At the DFT (r2SCAN) level, Pd5TlSe (P4/mmm) shows a net magnetization of 0.00 Bohr magnetons per atom.

At the DFT (r2SCAN) level, NiAl3Ge (R-3m, No. 166) shows a net magnetization of 0.00 Bohr magnetons per atom.

At the DFT (r2SCAN) level, NaReN2 (P-6m2, No. 187) shows a net magnetization of 0.00 Bohr magnetons per atom.

According to DFT (r2SCAN), ScNiP (F-43m) has a net magnetization of 0.00 Bohr magnetons per atom.

According to DFT (r2SCAN), Ra2P (Pnma, No. 62) has a net magnetization of 0.00 Bohr magnetons per atom.

According to DFT (r2SCAN), ThIrSi (P4/nmm) has a net magnetization of 0.31 Bohr magnetons per atom.

According to DFT (r2SCAN), cubic K2Sn2O3 has a net magnetization of 0.00 Bohr magnetons per atom.

At the DFT (r2SCAN) level, BaSn4Ta4O15 (Cm, No. 8) shows a net magnetization of 0.00 Bohr magnetons per atom.

At the DFT (r2SCAN) level, LiCuSe (Pca2_1, No. 29) shows a net magnetization of 0.00 Bohr magnetons per atom.

At the r²SCAN+rVV10 level, PN2H (R3) shows a net magnetization of 0.00 Bohr magnetons per atom.

According to DFT (r2SCAN), tellurium disulfide (C2, No. 5) has a net magnetization of 0.00 Bohr magnetons per atom.

At the DFT (r2SCAN) level, sodium sulfate (I-42m, No. 121) shows a net magnetization of 0.00 Bohr magnetons per atom.